Formula  Symmetry  Theory  Electron effective mass m* [m_0]
Na$_2$Pb$_3$Cl$_8$  C2/m  r2SCAN+rVV10  0.67